Computed values

| crystal | space group | system | method | electron work function [eV] |
|---|---|---|---|---|
| Cu<sub>4</sub>ScZr<sub>3</sub>(110) slab | P4/mmm | slab thickness = 11.3 Å | DFT-HSE06 | 3.60 |